Formula & Space group & Method & Bulk modulus [GPa] \\
\hline
MgNi5Pd10Ti4 & P4/m, no. 83 & r2SCAN meta-GGA & 188 \\